Calculated properties

| Formula | Space group | Case | Method | Remark | Result |
|---|---|---|---|---|---|
| IGZO | P2/m | Oᵢ center, with its cations ordered, net spin 0 μB at charge +2 and 1 μB at charge +1 | HISS | one vibration describes it poorly; from an extrapolated curve; such values missed their lab check | SHR in charge state +2, from the geometry of charge state +1 58; SHR in charge state +1, from the geometry of charge state +2 160 |
| zinc-blende SiGe | F-43m | interstitial Ge, an ordered alloy, net spin 1 μB at charge +1 and 0 μB at charge 0, in a metastable form at charge +1 | DD-r2SCAN | one charge is never the lowest (negative U); the same atoms are lower as another defect; one vibration describes it poorly; such values missed their lab check | SHR in charge state +1, from the geometry of charge state 0 31; effective phonon energy ħΩ in charge state +1, along the +1/0 configuration coordinate 10 meV; SHR in charge state 0, from the geometry of charge state +1 27; effective phonon energy ħΩ in charge state 0, along the +1/0 configuration coordinate 15 meV; emission FWHM at 0 K for electron capture in charge state +1 0.12 eV |
| β-Si3N4 | P63/m | S on N's site, on the N site with 3 Si neighbours at a mean 1.73 Å, net spin 0 μB at charge +1 and 1 μB at charge 0 | DFT-r2SCAN | one charge is never the lowest (negative U); one vibration describes it poorly; such values missed their lab check | SHR in charge state +1, from the geometry of charge state 0 55; effective phonon energy ħΩ in charge state +1, along the +1/0 configuration coordinate 46 meV; effective phonon energy ħΩ in charge state 0, along the +1/0 configuration coordinate 35 meV; photoluminescence linewidth at 0 K for recombination of a valence-band hole with the defect in charge state 0 0.57 eV |
| zircon-type hafnium silicate | - | Hᵢ center, net spin 0 μB at charge +1 and 1 μB at charge 0 | DD-r2SCAN | one charge is never the lowest (negative U); one vibration describes it poorly; such values missed their lab check | SHR in charge state +1, from the geometry of charge state 0 48; effective phonon energy ħΩ in charge state +1, along the +1/0 configuration coordinate 100 meV; SHR in charge state 0, from the geometry of charge state +1 28; effective phonon energy ħΩ in charge state 0, along the +1/0 configuration coordinate 44 meV; photoluminescence linewidth at 0 K for recombination of a valence-band hole with the defect in charge state 0 0.71 eV |
| quartz (silica) | P3₂21 | Feᵢ center, net spin 4 μB at charge +2 and 3 μB at charge +1 | HISS | one vibration describes it poorly; such values missed their lab check | SHR in charge state +2, from the geometry of charge state +1 50; effective phonon energy ħΩ in charge state +2, along the +2/+1 configuration coordinate 16 meV; SHR in charge state +1, from the geometry of charge state +2 69; effective phonon energy ħΩ in charge state +1, along the +2/+1 configuration coordinate 14 meV; emission FWHM at 0 K for electron capture in charge state +2 0.52 eV; photoluminescence linewidth at 0 K for recombination of a valence-band hole with the defect in charge state +1 0.50 eV |
| monoclinic hafnium oxide | - | P_Hf center, net spin 0 μB at charge +1 and 1 μB at charge 0, in a metastable form at charge +1 | DFT-HSE06 | one charge is never the lowest (negative U); one vibration describes it poorly; such values missed their lab check | SHR in charge state +1, from the geometry of charge state 0 40; effective phonon energy ħΩ in charge state +1, along the +1/0 configuration coordinate 66 meV; effective phonon energy ħΩ in charge state 0, along the +1/0 configuration coordinate 32 meV |
| diamond cubic Si | Fd-3m | interstitial Au, net spin 0 μB at charge +1 and 1 μB at charge 0 | DD-r2SCAN | one charge is never the lowest (negative U); one vibration describes it poorly; such values missed their lab check | SHR in charge state +1, from the geometry of charge state 0 31; effective phonon energy ħΩ in charge state +1, along the +1/0 configuration coordinate 6 meV; effective phonon energy ħΩ in charge state 0, along the +1/0 configuration coordinate 8 meV |
| CuAu-I ordered As₂GaIn | - | V_In center, net spin 1 μB at charge 0 and 2 μB at charge -1 | HISS | one vibration describes it poorly; from an extrapolated curve; such values missed their lab check | SHR in charge state 0, from the geometry of charge state -1 17 |